{"compound": "AgNiF4", "space_group": "Cmmm, #65", "method": "LDA", "calculated band gap [eV]": 0.00}